Calculated properties

formula & space group & system & method & net magnetic moment μ [μB per atom] \\
\hline
As5Ce & P21/m & - & HSE & 0.17 \\
Co4Pt & I4/m & parallel spin alignment & GGA-PBEsol & 1.37 \\